Calculations on an O atom (bonded to 1 In and 3 Zn at 1.98 to 2.15 Å) in non-crystalline InGaZnO<sub>4</sub> (defect-free quenched configuration #8) with r²SCAN (remark: such values missed their lab check; a learned potential made the glass) yield a nuclear quadrupole coupling constant C_Q of ¹⁷O of -2.48 MHz and an EFG asymmetry parameter η of 0.44.

With HSE06 on r2SCAN geometries, we obtain for an O atom (bonded to 1 In, 1 Ga and 1 Zn; 1.78 Å from the defect) at interstitial H (charge -1; as a hydroxyl; nearest metals Ga at 2.4 Å, In at 2.7 Å, In at 2.8 Å, Ga at 3.1 Å and Zn at 3.4 Å) in amorphous oxide with a metal composition of In:Ga:Zn = 1:3:2 (remark: such values missed their lab check; a learned potential made the glass; metals trap two of the electrons, and in HSE06 such forms are almost never as stable as charge +1; the sign means little, as η is near 1) a nuclear quadrupole coupling constant C_Q of ¹⁷O of 3.16 MHz.

With LAK on r2SCAN geometries, we obtain for an O atom (bonded to 3 In at 2.03 to 2.13 Å) in amorphous oxide with a metal composition of In:Ga:Zn = 4:1:1 (defect-free quenched configuration #3) (remark: such values missed their lab check; a learned potential made the glass) a nuclear quadrupole coupling constant C_Q of ¹⁷O of 5.37 MHz.

Calculations on an O atom (bonded to 1 In, 1 Ga and 2 Zn; 2.96 Å from the defect) at an O vacancy holding one H (charge +1; as H on metal; the missing O was bonded to 1 Ga and 2 Zn; nearest metals Zn at 1.7 Å, Zn at 1.8 Å, Ga at 2.6 Å, Zn at 3.1 Å and Ga at 3.2 Å) in amorphous In-Ga-Zn oxide (In:Ga:Zn = 1:1:2) with r²SCAN (remark: such values missed their lab check; a learned potential made the glass) yield a nuclear quadrupole coupling constant C_Q of ¹⁷O of 3.13 MHz and an EFG asymmetry parameter η of 0.73.

Calculations on an O atom (bonded to 3 Ga; 2.99 Å from the defect) at an O vacancy holding one H (charge +1; as H on metal; the missing O was bonded to 1 In, 1 Ga and 1 Zn; nearest metals Ga at 1.8 Å, In at 2.1 Å, Zn at 2.5 Å, Ga at 2.8 Å and Zn at 3.4 Å) in amorphous oxide with a metal composition of In:Ga:Zn = 1:2:1 with LAK on r2SCAN geometries (remark: such values missed their lab check; a learned potential made the glass) yield a nuclear quadrupole coupling constant C_Q of ¹⁷O of 3.96 MHz.

With r²SCAN, we obtain for an O atom (bonded to 1 In and 2 Ga; 3.36 Å from the defect) at an O vacancy (charge 0; the missing O was bonded to 1 In and 2 Ga; nearest metals Ga at 1.6 Å, Ga at 1.7 Å, In at 2.0 Å, Ga at 3.0 Å and Ga at 3.3 Å) in amorphous In-Ga-Zn oxide (In:Ga:Zn = 1:4:1) (remark: such values missed their lab check; a learned potential made the glass) a nuclear quadrupole coupling constant C_Q of ¹⁷O of 4.09 MHz and an EFG asymmetry parameter η of 0.37.

With r²SCAN, we obtain for an O atom (bonded to 2 Ga and 2 Zn; 2.86 Å from the defect) at an O vacancy holding one H (charge +1; as H on metal; the missing O was bonded to 1 In, 1 Ga and 1 Zn; nearest metals Ga at 2.0 Å, Zn at 2.3 Å, In at 2.7 Å, Zn at 3.3 Å and Zn at 3.5 Å) in amorphous oxide with a metal composition of In:Ga:Zn = 1:3:6 (remark: such values missed their lab check; a learned potential made the glass; includes a lasting rearrangement of the glass) a nuclear quadrupole coupling constant C_Q of ¹⁷O of -1.90 MHz and an EFG asymmetry parameter η of 0.57.

With r²SCAN, we obtain for an O atom (bonded to 1 In and 2 Ga; 2.87 Å from the defect) at an O vacancy (charge 0; the missing O was bonded to 1 In, 1 Ga and 1 Zn; nearest metals Ga at 1.5 Å, In at 1.7 Å, Zn at 2.0 Å, Ga at 3.1 Å and Zn at 3.5 Å) in amorphous oxide with a metal composition of In:Ga:Zn = 2:1:1 (remark: such values missed their lab check; a learned potential made the glass) a nuclear quadrupole coupling constant C_Q of ¹⁷O of 5.75 MHz and an EFG asymmetry parameter η of 0.48.